{"compound": "W4Ag", "space_group": "I4/m", "method": "DFT (r2SCAN)", "density [g/cm³]": 17.32, "mean distance to the nearest neighbour [Å]": 2.729, "lattice constant a [Å]": 7.114, "lattice constant c [Å]": 3.196, "mean distance from the W site to its 14 nearest neighbours [Å]": 2.941}
{"compound": "MoReSe4", "space_group": "P21/m", "method": "r2SCAN+D3(BJ)", "density [g/cm³]": 7.970, "mean distance to the nearest neighbour [Å]": 2.509, "lattice constant a [Å]": 5.900, "lattice constant b [Å]": 3.284, "lattice constant c [Å]": 12.92, "β of the conventional cell [°]": 95.44}
{"compound": "Ni2Ge3", "space_group": "C2/c", "method": "DFT (r2SCAN)", "density [g/cm³]": 7.298, "mean distance to the nearest neighbour [Å]": 2.316, "lattice constant a [Å]": 10.42, "lattice constant b [Å]": 5.677, "lattice constant c [Å]": 6.171, "β of the conventional cell [°]": 123.3}
{"compound": "Pd4AgGa", "space_group": "Cmmm", "method": "DFT (r2SCAN)", "density [g/cm³]": 11.06, "mean distance to the nearest neighbour [Å]": 2.675, "lattice constant a [Å]": 4.154, "lattice constant b [Å]": 10.58, "lattice constant c [Å]": 4.122, "mean distance from the Pd site to its 14 nearest neighbours [Å]": 2.901}
{"compound": "Zr4AlN5", "space_group": "R-3m", "method": "DFT (r2SCAN)", "density [g/cm³]": 6.727, "mean distance to the nearest neighbour [Å]": 2.217, "lattice constant a [Å]": 3.174, "lattice constant c [Å]": 39.20, "mean distance from the Al site to its 6 nearest neighbours [Å]": 2.140}
{"compound": "ZrTl2Ga", "space_group": "I4/mmm", "method": "DFT (r2SCAN)", "density [g/cm³]": 10.80, "mean distance to the nearest neighbour [Å]": 2.953, "lattice constant a [Å]": 4.176, "lattice constant c [Å]": 10.04, "mean distance from the Tl site to its 12 nearest neighbours [Å]": 3.161}
{"compound": "Ba2MnS4", "space_group": "Fmmm", "method": "DFT (r2SCAN)", "remark": "not the ground state", "density [g/cm³]": 4.388, "mean distance to the nearest neighbour [Å]": 2.604, "lattice constant a [Å]": 6.680, "lattice constant b [Å]": 6.681, "lattice constant c [Å]": 15.53, "mean distance from the S site to its first shell of neighbours [Å]": 2.382}
{"compound": "SnNi3S4", "space_group": "P-43m", "method": "DFT (r2SCAN)", "density [g/cm³]": 5.067, "mean distance to the nearest neighbour [Å]": 2.346, "lattice constant a [Å]": 5.176, "mean distance from the Sn site to its 4 nearest neighbours [Å]": 2.471}
{"compound": "Fe2Ti3O8", "space_group": "C2/m", "method": "DFT (r2SCAN)", "density [g/cm³]": 4.546, "mean distance to the nearest neighbour [Å]": 1.954, "lattice constant a [Å]": 9.297, "lattice constant b [Å]": 5.942, "lattice constant c [Å]": 5.080, "β of the conventional cell [°]": 93.95}
{"compound": "CoRuNi2Cu8", "space_group": "I4/mmm", "method": "DFT (r2SCAN)", "density [g/cm³]": 9.483, "mean distance to the nearest neighbour [Å]": 2.496, "lattice constant a [Å]": 3.555, "lattice constant c [Å]": 21.77, "mean distance from the Co site to its 12 nearest neighbours [Å]": 2.579}
{"compound": "NaAs4N3O6", "space_group": "P6/mmm", "method": "r2SCAN+D3(BJ)", "density [g/cm³]": 3.569, "mean distance to the nearest neighbour [Å]": 1.749, "lattice constant a [Å]": 5.209, "lattice constant c [Å]": 9.121, "mean distance from the Na site to its 12 nearest neighbours [Å]": 2.992}
{"compound": "PbZn2Se2Te", "space_group": "Immm", "method": "DFT (r2SCAN)", "density [g/cm³]": 7.009, "mean distance to the nearest neighbour [Å]": 2.669, "lattice constant a [Å]": 3.917, "lattice constant b [Å]": 6.248, "lattice constant c [Å]": 12.07, "mean distance from the Zn site to its 6 nearest neighbours [Å]": 2.854}
{"compound": "HfRuCl6", "space_group": "P-31m", "method": "r2SCAN+rVV10", "density [g/cm³]": 4.256, "mean distance to the nearest neighbour [Å]": 2.412, "lattice constant c [Å]": 5.833, "mean distance from the Cl site to its 2 nearest neighbours [Å]": 2.430}
{"compound": "Cu2Ag3Sn", "space_group": "Cmmm", "method": "DFT (r2SCAN)", "density [g/cm³]": 9.648, "mean distance to the nearest neighbour [Å]": 2.750, "lattice constant a [Å]": 4.169, "lattice constant b [Å]": 11.17, "lattice constant c [Å]": 4.210, "mean distance from the Ag site to its 12 nearest neighbours [Å]": 2.856}
{"compound": "Ag2B", "space_group": "P63/mmc", "method": "DFT (r2SCAN)", "density [g/cm³]": 8.800, "mean distance to the nearest neighbour [Å]": 2.292, "lattice constant a [Å]": 3.061, "lattice constant c [Å]": 10.53, "mean distance from the Ag site to its 3 nearest neighbours [Å]": 2.292}
{"compound": "MoCo", "space_group": "Pnma", "method": "DFT (PBEsol)", "density [g/cm³]": 10.24, "mean distance to the nearest neighbour [Å]": 2.479, "lattice constant a [Å]": 4.630, "lattice constant b [Å]": 4.180, "lattice constant c [Å]": 5.193, "mean distance from the Mo site to its 11 nearest neighbours [Å]": 2.608}